Computed values

[r2SCAN+rVV10] Au (111)/ML α-In2Se3 (tetrahedral In down) junction: work of separation without relaxation = 0.518 J m-2, height of the monolayer above the substrate surface = 2.84 Å, work function Φ of the contact = 5.19 eV, vacuum-level shift ΔE_vac upon sheet adsorption = 0.657 eV
[a dielectric-dependent hybrid + SOC] β-Al0.75In0.25GaO3/β-Al1.5Ga0.5O3 on β-Al1.25In0.25Ga0.5O3(−201): conduction band discontinuity ΔE_c (positive if higher in β-Al1.5Ga0.5O3) = 0.712 eV, calculated band gap of β-Al0.75In0.25GaO3 = 5.60 eV, calculated band gap of β-Al1.5Ga0.5O3 = 6.77 eV
[r2SCAN+rVV10] Nb(110) on TiO2-ended SrTiO3(001) (cubic perovskite structure): interfacial spacing d = 1.14 Å
[r2SCAN+rVV10] fcc Cu (111)/hexagonal WC (10-11), coincidence cell 3: work of separation = 3.54 J m-2, smallest cross-interface atomic separation = 2.15 Å, contact potential difference V_CPD = 0.757 eV
[HSE06 with r2SCAN's spin-orbit shift] WS2/PtSTe bilayer: calculated band gap of PtSTe = 1.23 eV, calculated band gap of WS2 = 2.04 eV
[r2SCAN+rVV10 with HSE06 band edges] Pm-3m NbIr3(100) on F-43m ZnS(100), fit 2 (remark: this method failed a lab check: a barrier's change between two metals on one substrate): electron barrier height = 1.59 eV, hole barrier height = 1.81 eV
[r2SCAN+rVV10 with HSE06 band edges] hexagonal Co (0001)/rhombohedral GaF3 (0001) interface (remark: this method failed a lab check: a barrier's change between two metals on one substrate): electron barrier height = 2.12 eV, hole barrier height = 5.64 eV
[r2SCAN+rVV10 with HSE06 band edges] tetragonal SnO2 (101)/orthorhombic ScAlN2 (100) [wurtzite (11-20)] interface, coincidence cell 3: valence band discontinuity ΔE_v (positive if higher in SnO2) = -0.822 eV, conduction band discontinuity ΔE_c (positive if higher in SnO2) = -2.18 eV
[DFT-r2SCAN] tetragonal ZnGa2GeP4 (space group I-42m, #121): mass per unit volume = 4.15 g/cc, signed distance to the hull of all other phases (positive above) = 1 meV atom⁻¹, cohesive energy per atom = 3.48 eV/atom
[r2SCAN+rVV10] Fm-3m Pt(110) on I41/a SrMoO4(001), fit 2: smallest cross-interface atomic separation = 2.08 Å, interfacial dipole = 1.13 eV
[r2SCAN+rVV10 with HSE06 band edges] rock-salt MgO (100)/antifluorite Mg2Si (110) interface: valence band discontinuity ΔE_v (positive if higher in MgO) = -3.34 eV, conduction band discontinuity ΔE_c (positive if higher in MgO) = 2.81 eV
[DFT-r2SCAN] tetragonal LaCoSi (space group P4/nmm, #129): formation enthalpy = -0.6 eV/atom
[DFT-r2SCAN] LiCuS (space group P63/mmc): average volume per atom = 15 Å^3/atom
[r2SCAN+rVV10] cubic KCl (100)/half-Heusler ZrCoBi (100): work of separation = 0.664 J m-2, smallest cross-interface atomic separation = 2.63 Å, interfacial dipole = -2.43 eV
[DFT-PBEsol] tetragonal Ta2W2Re (space group I4/mmm, #139): mass per unit volume = 18.85 g/cc, signed distance to the hull of all other phases (positive above) = -17 meV atom⁻¹, DOS(E_F) = 0.27 per eV per atom
[r2SCAN+rVV10] rhombohedral RbYS2 (10-14)/rhombohedral RbHoSe2 (10-14): work of separation = 0.977 J m-2, smallest cross-interface atomic separation = 2.75 Å, interfacial dipole = -0.302 eV